Formula	Space group	Functional	Bulk modulus B [GPa]
LiNi6Ga6	Immm	r2SCAN	141
L12 Zr₃In	-	r2SCAN	100
Ca₂AuSi₂	C2/m	r2SCAN	45
Sc₄O	P2/m	r2SCAN	80
VCo₄Be₃	Im3̄m	r2SCAN	227
Na₂MnSe₂	Ibam	r2SCAN	30
Cu₄HfTe₄	R3m	r2SCAN+rVV10	48
ZnW₂O₆	Pmn2₁	r2SCAN+U	159